First-principles data

At the PBEsol level, the band of the antisymmetric C-H stretch of CH3 bonded to In (4 modes per cell) at the reacting site after the step O-SiMe3* + InMe3 → O-InMe2* + SiMe4 (earlier: SiMe3(NMe2) binds at O-H and loses NMe2 as HNMe2) on α-cristobalite SiO2(101) with 4.9 single silanols per nm² (1.6 nm² cell) (remark: another conformer than in r2SCAN+rVV10; the product may have lower forms) shows a ⟨d⟩ of the stretching bonds of 1.101 angstrom.